Computed values

Formula  Symmetry  System  Theory  Remark  Result
monoclinic ordered InAs₀.₂₅P₀.₂₅Sb₀.₅  Pm, No. 6  -  PBE  -  volume per atom 32.0 Å^3/atom
monoclinic NbPtS₄  P2/m, No. 10  -  MACE-MPA-0 (machine-learned potential)  doubtful: it includes the strain energy of another functional's geometry  formation enthalpy -0.53 eV per atom
tetragonal ThNi₄Al₈  I4/mmm, No. 139  -  r²SCAN  -  bulk modulus 137 GPa
orthorhombic tantalum pentoxide  Cmmm, No. 65  +2% biaxial strain in the (100) plane, other dimensions held  PBE  doubtful  hole conductivity effective mass (directional harmonic mean) 2.347 m0
rhombohedral AuAlO₂  R-3m, No. 166  started as C2/m  AM05  -  calculated Eg^dir 1.925 eV
ScB7P8  P-6m2  -  GFN1-xTB (tight binding)  doubtful: the gap is so narrow that the bands may be inverted  hole conductivity effective mass (directional harmonic mean) 1.683 m0
monoclinic ordered Hf₁.₅Zr₁.₅N₂O₃  Cm, No. 8  +2.25% shear strain between [001] and [100]  r²SCAN  -  calculated band gap Eg 3.12 eV
Ta3Mo5  Pmmm  -1.5% biaxial strain in the (010) plane  PET-MAD-S 1.6 (machine-learned potential)  -  volume per atom 16.2 Å^3/atom
trigonal ordered Na₀.₇₅Li₀.₂₅S  P3m1, No. 156  -1% biaxial strain in the (0001) plane  PBEsol+D3(BJ)  -  volume per atom 19.0 Å^3/atom
orthorhombic B₃As₂Sb  Imm2, No. 44  on the lattice of B3P2Sb  PET-MAD-S 1.6 (machine-learned potential)  -  bulk modulus 195 GPa
trigonal cobalt chloride  P-3m1, No. 164  -  rev-vdW-DF2  without LO-TO splitting  top zone-centre optical mode 255 1/cm
tetragonal SrSbSe₂F  P4/nmm, No. 129  +2.4% biaxial strain in the (001) plane, other dimensions held  HSE06  doubtful: the step to a band edge, which was taken from another method's bands, may not hold here  calculated band gap Eg 0.20 eV